crystal; symmetry; experiment; functional; result
BaLaZn2Si2; P-3m1; -; r²SCAN; "nearest neighbours (Zn–Si) 2.47 Å; nearest neighbours (La–Zn) 3.25 Å; nearest neighbours (Ba–Si) 3.54 Å"
IrSbS; P21/c; IrSbS (tolovkite, P213): density 10.5 g/cm³ (calculated from X-ray cell); r²SCAN; "energy above hull 25 meV/atom; cohesive energy 4.77 eV/atom; density 9.93 g/cm³; formation energy with spin-orbit coupling -0.553 eV/atom"